Computed values

Task: estimate the vdW-DF2 result for MeSO3H adsorbed on bare Mo(110) (coverage 0.89 per nm², intact) (remark: at best metastable, as a reacted form is lower in r2SCAN+rVV10).
Answer: shortest bond from adsorbate O to surface Mo 2.50 Å